Computed values

| Crystal | Case | Functional | Ionization potential [eV] |
|---|---|---|---|
| HfSTe | isolated sheet | r2SCAN meta-GGA | 4.9 |